Crystal & Case & Method & Remark & 33 component of the piezoelectric stress tensor e [C m⁻²] & 31 component of the piezoelectric stress tensor e [C m⁻²] & 32 component of the piezoelectric stress tensor e [C m⁻²] & 15 component of the piezoelectric stress tensor e [C m⁻²] & 24 component of the piezoelectric stress tensor e [C m⁻²] \\
\hline
Zr-doped o-HfO2 (Pca2₁) at 75% of the cation sites, with the dopants layered in successive adjacent cation planes perpendicular to a & mechanically free, Zr24Hf8O64 cell, monodomain, long axis as 1, polarization as 3, sign of P taken from the fluorite reference & DFT (LDA) & not checked against measurements & -1.70 & -1.23 & -1.63 & -0.18 & 0.75 \\
polar orthorhombic (Pca21) HfO2 with Si on 6.25% of the cation sites and uncompensated vacancies on 1.56% of the O sites & stress-free, one quasi-random Hf30Si2O63 cell, single domain, axis 1 the long one and 3 along the polarization as counted from fluorite & DFT-HSE06 & not checked against measurements & -1.85 & -2.36 & -1.29 & -0.57 & 0.63 \\